- zinc-blende GeSi, nitrogen at the germanium position, ordered approximant, uncharged defects at 1 x 10^20/cm3, 1 unpaired e⁻ per defect, nitrogen relaxed out of the substitutional site: PBEsol (partly with r²SCAN force constants) + T-matrix and Boltzmann transport (remark: the same calculation in r2SCAN missed its lab check; leaves out scattering by the defect's spin or reorientation; from a small supercell, whose images affect the defect strongly; the real, disordered material conducts heat much less well) lattice thermal conductivity at 200 K 53.6 W/(m K), lattice thermal conductivity at 400 K 31.4 W/(m K), lattice thermal conductivity at 600 K 23.5 W/(m K)
- boron nitride (space group F-43m), zinc at the boron position, defect density 1e20 cm-3, +1 charge state, 2 unpaired spins, electron-phonon scattering not included: PBEsol (partly with r²SCAN force constants) + T-matrix and Boltzmann transport (remark: the same calculation in r2SCAN missed its lab check on dopants that give free carriers; the defect's scattering is probably a little low; leaves out scattering by the defect's spin or reorientation; rough, as its spin state depends on the k-points) lattice thermal conductivity at 200 K 452 W/(m K), lattice thermal conductivity at 400 K 280 W/(m K), lattice thermal conductivity at 600 K 242 W/(m K)
- 4H-silicon carbide, sodium interstitial, 4H polytype, +1 charge state, defect concentration 1×10²⁰ cm⁻³, free-carrier scattering neglected, directionally averaged: r²SCAN + T-matrix and Boltzmann transport (remark: this method missed its lab check on dopants that give free carriers; the defect's scattering is probably a little low) lattice thermal conductivity at 200 K 564 W/(m K), lattice thermal conductivity at 400 K 198 W/(m K), lattice thermal conductivity at 600 K 123 W/(m K)
- zinc(II) oxide, lithium interstitial, q = +1, defect density 1×10²⁰ cm⁻³, without phonon-carrier scattering, orientational average: HSE06 (partly with r²SCAN force constants) + T-matrix and Boltzmann transport (remark: the same calculation in r2SCAN missed its lab check on dopants that give free carriers; the defect's scattering is probably a little low) lattice thermal conductivity at 200 K 67.0 W/(m K), lattice thermal conductivity at 400 K 30.7 W/(m K), lattice thermal conductivity at 600 K 19.4 W/(m K)
- aluminum nitride, boron interstitial, q = +1, defect density 1×10²⁰ cm⁻³, without phonon-carrier scattering, orientational average: PBEsol (partly with r²SCAN force constants) + T-matrix and Boltzmann transport (remark: the same calculation in r2SCAN missed its lab check on dopants that give free carriers; the defect's scattering is probably a little low) lattice thermal conductivity at 200 K 215 W/(m K), lattice thermal conductivity at 400 K 110 W/(m K), lattice thermal conductivity at 600 K 77.1 W/(m K)
- β-gallium(III) oxide (space group C2/m), hydrogen at the oxygen position, 1×10²⁰ cm⁻³ defects of charge +1 on threefold O sites shared by two Ga-centered tetrahedra, ignoring phonon scattering by free carriers, mean over all directions: HSE06 (partly with r²SCAN force constants) + T-matrix and Boltzmann transport (remark: the same calculation in r2SCAN missed its lab check on dopants that give free carriers; the defect's scattering is probably a little low) lattice thermal conductivity at 200 K 23.9 W/(m K), lattice thermal conductivity at 400 K 11.0 W/(m K), lattice thermal conductivity at 600 K 7.25 W/(m K)
- sapphire (aluminum oxide), germanium at the aluminum position, orientationally averaged, 1×10²⁰ cm⁻³ defects in the -3 charge state, Ge displaced from the lattice site on relaxation, without phonon–carrier scattering: PBEsol (partly with r²SCAN force constants) + T-matrix and Boltzmann transport (remark: the same calculation in r2SCAN missed its lab check on dopants that give free carriers; the defect's scattering is probably a little low; may not be converged in the phonon mesh) lattice thermal conductivity at 200 K 30.3 W/(m K), lattice thermal conductivity at 400 K 16.6 W/(m K), lattice thermal conductivity at 600 K 12.1 W/(m K)
- beta-Si3N4 (space group P63/m), Mg on Si's site, charge -2, no free-carrier scattering, 1e20 defects/cm³, averaged over directions: HSE06 (partly with r²SCAN force constants) + T-matrix and Boltzmann transport (remark: the same calculation in r2SCAN missed its lab check on dopants that give free carriers; the defect's scattering is probably a little low; this method makes the pure crystal's conductivity far too high) lattice thermal conductivity at 200 K 159 W/(m K), lattice thermal conductivity at 400 K 81.5 W/(m K), lattice thermal conductivity at 600 K 56.4 W/(m K)
- cubic diamond (carbon), silver on a lattice site, neutral defect with 3 unpaired electrons, concentration 1 × 10²⁰ cm⁻³: r²SCAN + T-matrix and Boltzmann transport (remark: this method missed its lab check; leaves out scattering by the defect's spin or reorientation) lattice thermal conductivity at 200 K 670 W/(m K), lattice thermal conductivity at 400 K 472 W/(m K), lattice thermal conductivity at 600 K 418 W/(m K)
- gallium(III) nitride, selenium at the nitrogen position, q = +1, defect density 1×10²⁰ cm⁻³, without phonon-carrier scattering, orientational average: HSE06 (partly with r²SCAN force constants) + T-matrix and Boltzmann transport (remark: the same calculation in r2SCAN missed its lab check on dopants that give free carriers; the defect's scattering is probably a little low) lattice thermal conductivity at 200 K 182 W/(m K), lattice thermal conductivity at 400 K 96.2 W/(m K), lattice thermal conductivity at 600 K 68.1 W/(m K)
- aluminum arsenide, antimony at the aluminum position, neutral, defect concentration 1 × 10²⁰ cm⁻³: PBEsol (partly with r²SCAN force constants) + T-matrix and Boltzmann transport (remark: the same calculation in r2SCAN missed its lab check; from a small supercell, whose images affect the defect strongly) lattice thermal conductivity at 200 K 26.5 W/(m K), lattice thermal conductivity at 400 K 17.0 W/(m K), lattice thermal conductivity at 600 K 12.5 W/(m K)
- cubic boron arsenide, iron at the boron position, +1 charge state, 1 × 10²⁰ defects per cm³, excluding phonon scattering by free carriers: HSE06 (partly with r²SCAN force constants) + T-matrix and Boltzmann transport (remark: the same calculation in r2SCAN missed its lab check on dopants that give free carriers; from a small supercell, whose images affect the defect strongly) lattice thermal conductivity at 200 K 227 W/(m K), lattice thermal conductivity at 400 K 142 W/(m K), lattice thermal conductivity at 600 K 112 W/(m K)